Computed values

Within ωB97X-D3(BJ), the gas-phase silylation RuF5 + Si2Cl6 → Ru(SiCl3)F4 + SiCl3F (remark: a species has a lower, rearranged form) is found to have a new Ru–Si bond length in the first product of 2.44 angstrom, a Ru-Si Mayer BO (bond formed, product 1) of 0.81 and a Hirshfeld atomic charge of ruthenium in product 1 of 0.74 e.
Within ωB97X-D3(BJ), the gas-phase silylation RuCl4 + Si2Cl6 → Ru(SiCl3)Cl3 + SiCl4 is found to have a new Ru–Si bond length in the first product of 2.26 angstrom, a Ru-Si Mayer BO (bond formed, product 1) of 1.07, a Hirshfeld atomic charge of ruthenium in product 1 of 0.36 e, a r_Si–Cl (new bond in product 2) of 2.02 angstrom, a second-product Mayer bond order for the newly created Si–Cl bond of 1.25 and a net charge on Si in the second product from Hirshfeld population analysis of 0.34 e.
the gas-phase silylation Ru(CH2CHCH2)2(cod) + SiH4 → Ru(CH2CHCH2)(SiH3)(cod) + CH3CHCH2 (cod: 1,5-cyclooctadiene) was studied in ωB97X-D3(BJ), where its new Ru–Si bond length in the first product equals 2.30 angstrom, its Ru-Si Mayer BO (bond formed, product 1) equals 1.05, its Hirshfeld atomic charge of ruthenium in product 1 equals 0.31 e, its r_H–C (new bond in product 2) equals 1.10 angstrom and its second-product Mayer bond order for the newly created H–C bond equals 0.96.